Simulation summary

WC predicts that the (110) surface of LaYRuCu (F-43m) (12.2 Å film) has an average DOS within approximately ±0.2 eV of the Fermi level of 0.660 states/eV per atom.